Calculated properties

Task: estimate the PBE0-D3(BJ)/SMD//B3LYP-D4 with no outer waters result for the aqueous equilibrium [Fe(H2O)6]³⁺ + C8H4O4²⁻ ⇌ [Fe(C8H4O4)(H2O)4]⁺ + 2 H2O (ligand, in any protonation state: phthalate) (remark: the same calculation in ωB97M-V/SMD missed its lab check; the method's mean absolute error on like measurements is 10.0 log units).
Answer: binding constant expressed as log10 K at 25 °C 25.9

Q: What does DLPNO-CCSD(T)/CBS//B3LYP-D4 plus ωB97M-V/SMD solvation with no outer waters give for [Co(C2H8N2)(H2O)4]³⁺(aq) + C2H8N2(aq) ⇌ [Co(C2H8N2)2(H2O)2]³⁺(aq) + 2 H2O (ligand, in any protonation state: ethylenediamine) (remark: the same calculation in ωB97M-V/SMD missed its lab check; the method's mean absolute error on like measurements is 9.5 log units)?
A: The binding constant expressed as log10 K at 25 °C is 26.3.